Calculated properties

Within HSE06 hybrid DFT, a defect pair of an Al substitutional on Hf and an Y substitutional on Hf (AlHf–YHf) in monoclinic HfO2 (space group P21/c) (charge -1, spin 1/2, about C1 symmetry, nucleus: Hf with 7 O at 2.07 to 2.21 Å, 3.17 Å from the atom with the most spin) (remark: this charge is never the stable one; the isotropic part lacks core polarization) is found to have an A_iso(¹⁷⁷Hf) of -8.55 MHz and a ¹⁷⁷Hf anisotropic hyperfine parameter b (A∥ = a + 2b) of -0.38 MHz.